{"formula": "Ir(100) bearing an EtCp adlayer", "case": "supercell area of 1.86 nm²", "xc": "rev-vdW-DF2", "work function at a coverage of 0.5 per nm² [eV]": 5.09, "Bader net charge per adsorbed species (mean) at 0.5/nm² [e]": -0.08, "work function at a coverage of 1.1 per nm² [eV]": 4.61, "Bader net charge per adsorbed species (mean) at 1.1/nm² [e]": -0.16, "work function at a coverage of 1.6 per nm² [eV]": 4.22, "Bader net charge per adsorbed species (mean) at 1.6/nm² [e]": -0.20}
{"formula": "initially unpassivated silver (100) surface with fluorine adsorbed to an areal density of 18.1 atoms/nm²", "case": "1.33 nm² supercell", "xc": "RPBE//r²SCAN+rVV10", "remark": "a rebuilt layer, which a real surface needn't reach; r2SCAN+rVV10 missed its lab check on level shifts", "work function [eV]": 5.94, "work function change relative to the unmodified surface [eV]": 1.89}